Computed values

[ωB97M-V//r2SCAN+rVV10] EtOH adsorbed on bare α-Al2O3(1-102), coverage 0.82 per nm², intact: adsorption energy (negative if bound) = -1.93 eV
[r2SCAN+rVV10] Zr(NEtMe)4 adsorbed on bare hexagonal La2O3(0001), coverage 0.83 per nm², intact (remark: not checked against measurements): adsorption energy (negative if bound) = -2.73 eV
[RPBE-D3//r2SCAN+rVV10] W(CO)6 adsorbed on low-cristobalite SiO2(101) with a surface Si–CH3 density of 4.9 nm⁻², coverage 0.61 per nm², intact (remark: not checked against measurements): adsorption energy (negative if bound) = -0.42 eV
[RPBE//rev-vdW-DF2] RhF6 adsorbed on Rh(111) precovered with 15.9 Zn per nm², 1.01 nm² cell (remark: the same calculation in rev-vdW-DF2 missed its lab check on clean surfaces; it may split as it lands): adsorption energy (negative if bound) = -3.88 eV